First-principles data

We ran HSE06 on r2SCAN geometries on a Zn atom (bonded to 4 O and 1 H; to 4 O without the defect; 1.96 Å from the defect) at an O vacancy holding one H (charge +1; as H on metal; the missing O was bonded to 2 In, 1 Ga and 1 Zn; nearest metals Ga at 1.9 Å, Zn at 2.1 Å, In at 2.3 Å, In at 2.7 Å and In at 3.2 Å) in amorphous indium gallium zinc oxide with an atomic ratio of In:Ga:Zn = 3:2:1 (remark: such values missed their lab check; a learned potential made the glass) and found that its ⁶⁷Zn C_Q is 20.9 MHz. We ran r2SCAN with semicore states on a Zn atom (bonded to 4 O at 1.91 to 2.09 Å) in amorphous In-Ga-Zn oxide (In:Ga:Zn = 3:1:1) (defect-free, quenched sample 8) (remark: such values missed their lab check; a learned potential made the glass) and found that its ⁶⁷Zn C_Q is 30.8 MHz. When a Zn atom (bonded to 4 O; 2.87 Å from the defect) at interstitial H (charge -1; as H on metal; nearest metals Zn at 1.8 Å, In at 2.0 Å, In at 2.1 Å, Zn at 2.9 Å and Zn at 2.9 Å) in amorphous ternary oxide containing indium and zinc in a mole ratio of 1 to 2 is calculated with LAK on r2SCAN geometries (remark: such values missed their lab check; a learned potential made the glass; usually not the lowest form at this charge; includes a lasting rearrangement of the glass), the ⁶⁷Zn C_Q is 5.8 MHz. When a Zn atom (bonded to 4 O; 3.99 Å from the defect) at an O vacancy holding one H (charge +1; as H on metal; the missing O was bonded to 3 In; nearest metals In at 2.0 Å, In at 2.3 Å, In at 2.3 Å, Zn at 3.0 Å and In at 3.4 Å) in amorphous ternary oxide containing indium and zinc in a mole ratio of 5 to 1 is calculated with r²SCAN (remark: such values missed their lab check; a learned potential made the glass), the ⁶⁷Zn C_Q is 21.9 MHz and the η_Q is 0.72. We ran r²SCAN on a Zn atom (bonded to 4 O; 3.90 Å from the defect) at an O vacancy with one H 4.0 Å away (charge -1; as H on metal; the missing O was bonded to 4 Zn; the metals nearest to the vacant site are In at 1.9 Å, Zn at 2.0 Å, Zn at 2.0 Å, Zn at 2.0 Å and In at 3.2 Å) in amorphous In-Zn oxide (In:Zn = 1:5) (remark: such values missed their lab check; a learned potential made the glass; it may ionize in a larger cell; metals trap two of the electrons, and in HSE06 such forms are almost never as stable as charge +1) and found that its ⁶⁷Zn C_Q is 32.9 MHz and its η_Q is 0.08. When a Zn atom (bonded to 4 O; to 5 O without the defect; 2.46 Å from the defect) at interstitial H (charge +1; as a hydroxyl; nearest metals Zn at 2.5 Å, In at 2.5 Å, Ga at 2.7 Å, In at 2.7 Å and In at 2.9 Å) in amorphous In-Ga-Zn oxide (In:Ga:Zn = 2:1:1) is calculated with r²SCAN (remark: such values missed their lab check; a learned potential made the glass; includes a lasting rearrangement of the glass), the ⁶⁷Zn C_Q is -11.4 MHz and the η_Q is 0.65. When a Zn atom (bonded to 4 O; 3.87 Å from the defect) at interstitial H (charge +1; as a hydroxyl; nearest metals In at 2.7 Å, In at 2.8 Å, Zn at 2.9 Å, Zn at 2.9 Å and Ga at 3.1 Å) in amorphous indium gallium zinc oxide with an atomic ratio of In:Ga:Zn = 1:1:2 is calculated with r²SCAN (remark: such values missed their lab check; a learned potential made the glass), the ⁶⁷Zn C_Q is 22.2 MHz and the η_Q is 0.15. We ran HSE06 on r2SCAN geometries on a Zn atom (bonded to 4 O; 2.05 Å from the defect) at an O vacancy (charge +2; the missing O was bonded to 2 Ga and 1 Zn; nearest metals Ga at 1.9 Å, Ga at 2.0 Å, Zn at 2.0 Å, Zn at 3.2 Å and Ga at 3.3 Å) in amorphous ternary oxide containing gallium and zinc in a mole ratio of 2 to 1 (remark: such values missed their lab check; a learned potential made the glass; includes a lasting rearrangement of the glass) and found that its ⁶⁷Zn C_Q is 22.4 MHz. When a Zn atom (bonded to 4 O; 2.94 Å from the defect) at an O vacancy (charge +2; the missing O was bonded to 4 Zn; nearest metals Zn at 1.9 Å, Zn at 2.1 Å, Zn at 2.4 Å, Zn at 2.9 Å and Zn at 2.9 Å) in amorphous ternary oxide containing indium and zinc in a mole ratio of 1 to 3 is calculated with LAK on r2SCAN geometries (remark: such values missed their lab check; a learned potential made the glass; the sign means little, as η is near 1), the ⁶⁷Zn C_Q is 20.1 MHz. We ran LAK on r2SCAN geometries on a Zn atom (bonded to 4 O; 3.35 Å from the defect) at interstitial H (charge +1; as a hydroxyl; nearest metals Ga at 2.4 Å, In at 2.6 Å, Zn at 2.9 Å, In at 3.1 Å and In at 3.2 Å) in amorphous In-Ga-Zn oxide (In:Ga:Zn = 5:1:6) (remark: such values missed their lab check; a learned potential made the glass) and found that its ⁶⁷Zn C_Q is -18.5 MHz. We ran HSE06 on r2SCAN geometries on a Zn atom (bonded to 5 O; 3.17 Å from the defect) at interstitial H (charge -1; as H on metal; nearest metals In at 1.8 Å, Ga at 1.9 Å, Zn at 2.5 Å, Zn at 3.2 Å and In at 3.3 Å) in amorphous In-Ga-Zn oxide (In:Ga:Zn = 2:1:3) (remark: such values missed their lab check; a learned potential made the glass; usually not the lowest form at this charge; includes a lasting rearrangement of the glass) and found that its ⁶⁷Zn C_Q is -26.1 MHz. When a Zn atom (bonded to 4 O; 3.96 Å from the defect) at an O vacancy with one H 2.9 Å away (charge -1; as H on metal; the missing O was bonded to 3 In; the metals nearest to the vacant site are In at 1.9 Å, In at 1.9 Å, In at 2.0 Å, Zn at 2.9 Å and Ga at 3.5 Å) in amorphous InGaZnO4 cooled from the melt at 3 K/ps is calculated with HSE06 on r2SCAN geometries (remark: such values missed their lab check; a learned potential made the glass; metals trap two of the electrons, and in HSE06 such forms are almost never as stable as charge +1; includes a lasting rearrangement of the glass), the ⁶⁷Zn C_Q is 20.2 MHz. We ran LAK on r2SCAN geometries on a Zn atom (bonded to 4 O; 3.59 Å from the defect) at an O vacancy (charge 0; the missing O was bonded to 1 Ga and 3 Zn; nearest metals Zn at 1.4 Å, Ga at 1.7 Å, Zn at 1.9 Å, Zn at 2.4 Å and Zn at 3.4 Å) in amorphous ternary oxide containing gallium and zinc in a mole ratio of 1 to 2 (remark: such values missed their lab check; a learned potential made the glass) and found that its ⁶⁷Zn C_Q is 22.9 MHz. When a Zn atom (bonded to 4 O; 3.08 Å from the defect) at an O vacancy with one H 4.0 Å away (charge +1; as H on metal; the missing O was bonded to 3 Ga; the metals nearest to the vacant site are Ga at 1.7 Å, Ga at 2.1 Å, Ga at 2.4 Å, Ga at 3.0 Å and Ga at 3.4 Å) in amorphous ternary oxide containing gallium and zinc in a mole ratio of 5 to 1 is calculated with r²SCAN (remark: such values missed their lab check; a learned potential made the glass; includes a lasting rearrangement of the glass), the ⁶⁷Zn C_Q is -13.2 MHz and the η_Q is 0.67. We ran LAK on r2SCAN geometries on a Zn atom (bonded to 4 O; 3.16 Å from the defect) at an O vacancy holding one H (charge +1; as H on metal; the missing O was bonded to 3 In; nearest metals In at 2.1 Å, In at 2.2 Å, In at 2.5 Å, Zn at 3.1 Å and Zn at 3.1 Å) in amorphous ternary oxide containing indium and zinc in a mole ratio of 2 to 1 (remark: such values missed their lab check; a learned potential made the glass) and found that its ⁶⁷Zn C_Q is -16.5 MHz. When a Zn atom (bonded to 4 O at 1.91 to 2.16 Å) in amorphous ternary oxide containing gallium and zinc in a mole ratio of 1 to 5 (non-defective cell, melt-quench realization 3) is calculated with LAK on r2SCAN geometries (remark: such values missed their lab check; a learned potential made the glass), the ⁶⁷Zn C_Q is 21.4 MHz. When a Zn atom (bonded to 5 O; 2.34 Å from the defect) at interstitial H (charge +1; as a hydroxyl; nearest metals Zn at 2.3 Å, In at 2.6 Å, Ga at 2.8 Å, Zn at 2.9 Å and Ga at 2.9 Å) in amorphous In-Ga-Zn oxide (In:Ga:Zn = 1:3:2) is calculated with r²SCAN (remark: such values missed their lab check; a learned potential made the glass; includes a lasting rearrangement of the glass), the ⁶⁷Zn C_Q is 16.6 MHz and the η_Q is 0.53. When a Zn atom (bonded to 5 O; to 6 O without the defect; 2.55 Å from the defect) at an O vacancy with one H 3.7 Å away (charge -1; as H on metal; the missing O was bonded to 4 In; the metals nearest to the vacant site are Ga at 1.7 Å, In at 1.7 Å, In at 1.8 Å, In at 3.2 Å and Zn at 3.6 Å) in amorphous indium gallium zinc oxide with an atomic ratio of In:Ga:Zn = 4:1:1 is calculated with r²SCAN (remark: such values missed their lab check; a learned potential made the glass; it may ionize in a larger cell; metals trap two of the electrons, and in HSE06 such forms are almost never as stable as charge +1), the ⁶⁷Zn C_Q is 17.8 MHz and the η_Q is 0.22. When a Zn atom (bonded to 4 O; 2.65 Å from the defect) at an O vacancy (charge 0; the missing O was bonded to 1 Ga and 3 Zn; nearest metals Zn at 1.5 Å, Ga at 1.6 Å, Zn at 2.0 Å, Zn at 2.7 Å and Zn at 3.5 Å) in amorphous indium gallium zinc oxide with an atomic ratio of In:Ga:Zn = 1:3:6 is calculated with LAK on r2SCAN geometries (remark: such values missed their lab check; a learned potential made the glass; the sign means little, as η is near 1), the ⁶⁷Zn C_Q is 30.1 MHz. We ran HSE06 on r2SCAN geometries on a Zn atom (bonded to 4 O; to 5 O without the defect; 2.79 Å from the defect) at an O vacancy (charge 0; the missing O was bonded to 2 Ga and 2 Zn; nearest metals Ga at 1.5 Å, Ga at 1.6 Å, Zn at 2.5 Å, Zn at 2.8 Å and Zn at 3.3 Å) in amorphous indium gallium zinc oxide with an atomic ratio of In:Ga:Zn = 1:1:4 (remark: such values missed their lab check; a learned potential made the glass; includes a lasting rearrangement of the glass) and found that its ⁶⁷Zn C_Q is 22.4 MHz. We ran HSE06 on r2SCAN geometries on a Zn atom (bonded to 3 O; 3.88 Å from the defect) at an O vacancy holding one H (charge -1; as H on metal; the missing O was bonded to 2 In, 1 Ga and 1 Zn; nearest metals Ga at 1.8 Å, In at 2.1 Å, In at 2.2 Å, Zn at 2.2 Å and In at 3.5 Å) in amorphous In-Ga-Zn oxide (In:Ga:Zn = 5:1:3) (remark: such values missed their lab check; a learned potential made the glass; it may ionize in a larger cell; metals trap two of the electrons, and in HSE06 such forms are almost never as stable as charge +1) and found that its ⁶⁷Zn C_Q is 56.6 MHz. When a Zn atom (bonded to 4 O and 1 H; to 4 O without the defect; 1.99 Å from the defect) at interstitial H (charge -1; as H on metal; nearest metals Zn at 1.6 Å, Zn at 2.0 Å, Zn at 3.2 Å, Ga at 3.2 Å and Zn at 3.5 Å) in amorphous ternary oxide containing gallium and zinc in a mole ratio of 1 to 1 is calculated with r²SCAN (remark: such values missed their lab check; a learned potential made the glass; usually not the lowest form at this charge), the ⁶⁷Zn C_Q is 25.3 MHz and the η_Q is 0.35. When a Zn atom (bonded to 4 O; 2.49 Å from the defect) at interstitial H (charge +1; as a hydroxyl; nearest metals Zn at 2.5 Å, Zn at 2.5 Å, In at 2.7 Å, In at 3.0 Å and In at 3.0 Å) in amorphous ternary oxide containing indium and zinc in a mole ratio of 1 to 1 is calculated with HSE06 on r2SCAN geometries (remark: such values missed their lab check; a learned potential made the glass), the ⁶⁷Zn C_Q is -16.5 MHz. When a Zn atom (bonded to 4 O; 3.50 Å from the defect) at interstitial H (charge +1; as a hydroxyl; nearest metals Ga at 2.3 Å, Ga at 2.4 Å, Ga at 2.7 Å, Ga at 3.0 Å and Ga at 3.0 Å) in amorphous indium gallium zinc oxide with an atomic ratio of In:Ga:Zn = 1:4:1 is calculated with r²SCAN (remark: such values missed their lab check; a learned potential made the glass), the ⁶⁷Zn C_Q is -20.9 MHz and the η_Q is 0.59.